Computed values

We ran B3LYP-D4/C-PCM with no outer waters on Ce(C7H5O2)(H2O)7²⁺ (aq) (capped square antiprismatic, doublet, ligand bound by 2 carboxyl O; ligand, in any protonation state: benzoate) and found that its shortest bond length from Ce to the ligand's carboxyl O is 2.534 Å, its longest bond length from Ce to the ligand's carboxyl O is 2.564 Å, its shortest bond length from Ce to water is 2.592 Å and its longest bond length from Ce to water is 2.626 Å.